DFT results

gaseous TiCl3(OPh)⁺, doublet, cation of: trichloro(phenoxo)titanium
functional: ωB97X-D3(BJ)
largest ∠Cl–Ti–O: 108 deg

bare Mo(110), MoCl5 adsorbed on a full inhibitor layer of tris(dimethylamino)(methyl)silane (bound by SiMe(NMe2)3 → SiC5H15N2* + C2H6N*; 1.3 per nm²), less one molecule per cell,, 1.54 nm² cell, gas at 10 Pa
functional: transition-state theory on rev-vdW-DF2//r2SCAN+rVV10
remark: not checked against measurements; its electronic state is in doubt; with estimated vibrations
log10 of the fractional coverage of physisorbed or chemisorbed intact molecules in equilibrium with the gas at 400 °C, not counting reactions: 0.0

two-atom system of uncharged Mg and Si in free space, magnesium projectile, silicon target at rest, energies in the laboratory system, classical scattering by the repulsive branch of the lowest state identified
functional: scalar-relativistic r2SCAN
remark: not checked against measurements
nuclear stopping cross section at 187 eV: 235 eV Å²
nuclear stopping cross section at 560 eV: 383 eV Å²
nuclear stopping cross section at 1865 eV: 560 eV Å²
nuclear stopping cross section at 5596 eV: 661 eV Å²

the gas-phase dissociative electron attachment e⁻ + AlH3(NH3) → AlH2(NH3) + H⁻
functional: r2SCAN-D4//ωB97X-D3(BJ)
remark: not checked against measurements
thermochemical reaction threshold ΔE(0 K): 2.88 eV